Compound & Symmetry & Theory & Result \\
\hline
AgMg5Pd4 & P4/mmm & r2SCAN & optical reflectivity R at 450 nm 57 %; optical reflectivity R at 550 nm 67 %; optical reflectivity R at 633 nm 79 %; optical reflectivity R at 650 nm 81 % \\
Br2Cl4NbRb2 & I4/mmm & HSE06 & calculated smallest direct gap 1.33 eV \\
InPt4Sn3Sr2 & P-4m2 & r2SCAN & shortest Pt–Sn distance 2.63 Å; shortest Pt–In distance 2.72 Å; shortest Sr–Pt distance 3.49 Å \\
B6CoMg2 & Pbam & r2SCAN & optical reflectivity R at 450 nm 40 %; optical reflectivity R at 550 nm 42 %; optical reflectivity R at 633 nm 41 %; optical reflectivity R at 650 nm 41 % \\
HfRhSi2 & Pnma & r2SCAN & volume-normalised absorption cross-section of a small spherical particle in water over 400–700 nm 8.0 μm²/μm³; volume-normalised absorption cross-section of a small spherical particle in water over 700–1350 nm 4.4 μm²/μm³ \\
GaGe2Sn & I-42d & r2SCAN & ε_2^inter(3 eV) 7.4; ε_2^inter(5 eV) 10 \\
A15 AuTa3 & Pm-3n & r2SCAN & average Ta Bader charge 0.60 e; average Au Bader charge -1.81 e \\
BiBeF5 & C2/c & r2SCAN & abs(C_Q) for Be 0.081 MHz; highest zero-field quadrupole resonance frequency of the Be nuclei 0.041 MHz \\
Ag2F7Ti & C2/c & r2SCAN & elastic constant C46 -3.1 GPa \\
C12H14N2O8S2 & P21/c & r2SCAN+rVV10 & N 2p electron count per atom (filled states) 3.1; mean energy of the filled nitrogen 2p states measured from the valence band edge -6.44 eV; S 3p electron count per atom (filled states) 1.3; mean energy of the filled sulfur 3p states measured from the valence band edge -5.74 eV \\
Bi2CuO4 & I4cm & r2SCAN & effective hole mass parallel to the ab plane 1.6 mₑ; m*_h,∥c 23 mₑ \\
AuCa5Pd4 & P4/mmm & r2SCAN & ε_2^inter(0.5 eV) 26; ε_2^inter(0.75 eV) 44; ε_2^inter(1 eV) 68; ε_2^inter(1.25 eV) 33; ε_2^inter(1.5 eV) 14; ε_2^inter(2 eV) 6.1 \\
Al16Ir9La2 & Immm & r2SCAN & Al 3p electron count per atom (filled states) 2.1; E_F-referenced center of mass of the occupied Al 3p partial DOS -4.25 eV \\
LaRuSn2 & Cmcm & r2SCAN & electric field gradient V_zz at La -11.3 ×10²¹ V/m²; EFG asymmetry (La) 0.82; abs(C_Q) for La 56.2 MHz; highest zero-field quadrupole resonance frequency of the La nuclei 11.2 MHz; electric field gradient V_zz at Ru -4.76 ×10²¹ V/m²; EFG asymmetry (Ru) 0.86 \\
Cu2IrLa8 & C2/m & r2SCAN & La 5d projected DOS at the Fermi level (states/eV per La atom) 0.79; La 4f projected DOS at the Fermi level (states/eV per La atom) 0.093; Ir 5d projected DOS at the Fermi level (states/eV per Ir atom) 0.23; Cu 3d projected DOS at the Fermi level (states/eV per Cu atom) 0.092 \\
GaNbNi & P6_3/mmc & r2SCAN & L* (CIELAB colour) 78; color coordinate a* 3; b* (CIELAB color) 1; colour coordinate C* (CIELAB) 3 \\